Compound & Symmetry & System & Method & Remark & Result & expt. \\
\hline
LiMg2Pt & Fm-3m & biaxial ε∥ = -0.5%, (001) plane & GGA-PBE & - & N(E) within ~0.2 eV of EF 0.372 states/eV per atom; average band velocity magnitude at EF 8.125 10⁵ m/s; E(ε) − E(0) 0.161 meV per atom; mean in-plane normal stress in the tension-positive convention -0.348 GPa & - \\
MgCd2HgSe4 & Pmm2 & - & GGA-PBEsol & - & me* 0.05 m_e & - \\
PdCo & R-3m & - & vdW-DF-cx & not the ground state & net magnetization 0.00 Bohr magnetons per atom & PdCo (Fm-3m): saturation moment per atom = 1.16 μB (extrapolated to 0 K and infinite field, magnetic induction) \\
GeSiCSn & Cm & +1.5% biaxial strain in (001), no Poisson relaxation & GGA-PBEsol & - & N(E) within ~0.2 eV of EF 0.302 states/eV per atom & - \\
Sn2CGe & Pmn21 & - & TPSS & - & N(E) within ~0.2 eV of EF 0.083 states/eV per atom & - \\
GeSn2N4 & P21/m & uniaxial strain ∥ [001]: -1.5% & r²SCAN & - & E(ε) − E(0) 1.477 meV per atom; uniaxial tensile stress (negative in compression) -1.800 GPa & - \\
ordered GaP0.5As0.5 & P3m1 & P3m1-type order, 33% pairs of dissimilar atoms & GFN1-xTB (tight binding) & - & volume per atom 23.2 A^3/atom & - \\
CaFCl & P63/mmc & uniaxial strain ∥ [1-100]: +0.75% & PBE+D3 & - & me* 0.55 m_e & - \\